Calculated properties

Within MACE-MPA-0+D3(BJ) (machine-learned potential), a neutral vacant Ga site in InGaPSb [Pmm2] (32-atom host supercell, chemical potentials taken from the elemental phases) is found to have a formation energy of 1.50 eV.

Within rSCAN, a neutral Ge-on-Sn antisite in SnGeO4 [Cmmm] (24-atom cell, from the pure elements) (remark: doubtful: it includes the strain energy of another functional's geometry) is found to have a formation energy of 0.53 eV.

A neutral vacant Mo site in Mo2GaC MAX phase (32-atom host supercell, chemical potentials taken from the elemental phases) was studied in DFT-PBEsol, where its formation energy equals 1.42 eV.

A neutral Ge antisite on the Te site (next to 6 Bi) in a sheet of GeBi2Te4 (28-atom simulation cell, biaxially strained in-plane by +3%, relative to the pure elements) was studied in DFT-PBE, where its formation energy equals 1.98 eV.

A neutral Ag interstitial in rhombohedral AgSbTe2 (28-atom host supercell, chemical potentials taken from the elemental phases) was studied in DFT (LDA) (remark: doubtful: it includes the strain energy of another functional's geometry), where its formation energy equals 1.08 eV.

Within PET-OMat-S (machine-learned potential), a neutral vacant W site in tungsten molybdenum silicide WMo2Si6 [C222] (36-atom host supercell, chemical potentials taken from the elemental phases) is found to have a formation energy of 2.45 eV.

Within DFT (LDA), a neutral vacant N site (site 4 of 8) in SnGe3Si2N8 [Pm] (28-atom host supercell, chemical potentials taken from the elemental phases) is found to have a formation energy of 1.88 eV.

A neutral Al vacancy in InAlSb2 [P-4m2] (32-atom cell, from the pure elements) was studied in DFT (LDA) (remark: doubtful), where its formation energy equals 2.45 eV.

Within SevenNet-0 (machine-learned potential), a neutral vacant Ti site (site 1 of 3) in hafnium zirconium titanium nitride HfZr2Ti3N6 [P1] (36-atom host supercell, chemical potentials taken from the elemental phases) is found to have a formation energy of 3.31 eV.

Within DFT-PBE, a neutral vacant O site (site 2 of 4) in yttrium tantalum niobium oxide Y2TaNbO8 [P2] (24-atom host supercell, chemical potentials taken from the elemental phases) is found to have a formation energy of 6.29 eV.

Within DFT-PBE, a neutral vacant Li site in LiPt intermetallic [P-6m2] (Pt-rich limit, 36-atom supercell) is found to have a formation energy of -0.18 eV.

Within BLYP, a neutral vacant O site (site 3 of 5) in monoclinic Y2O3 (O-rich limit, 30-atom supercell) (remark: doubtful: it includes the strain energy of another functional's geometry) is found to have a formation energy of 6.78 eV.